tetragonal Ir3Si4V9 (space group P-4m2) was studied in r2SCAN, where its net spin moment equals 0.00 Bohr magnetons per atom.
orthorhombic Sn (space group Cmcm) was studied in PBE, where its net spin moment equals 0.00 Bohr magnetons per atom.
Within r²SCAN+rVV10, rhombohedral Ca3Mg2 (space group R-3m) is found to have a net spin moment of 0.00 Bohr magnetons per atom.
trigonal F6Li2Zr was studied in HSE06, where its net spin moment equals 0.00 Bohr magnetons per atom.
CsTaTeO6 (space group Imma) was studied in PBE, where its net spin moment equals 0.00 Bohr magnetons per atom.
Within r²SCANh, rhombohedral AlGaSe6Zn3 (space group R3) is found to have a net spin moment of 0.00 Bohr magnetons per atom.
Within r²SCAN+U, MnFeO3 (space group C2) is found to have a net spin moment of 0.00 Bohr magnetons per atom.
orthorhombic RhSc5 (space group Cmcm) was studied in PBE, where its net spin moment equals 0.00 Bohr magnetons per atom.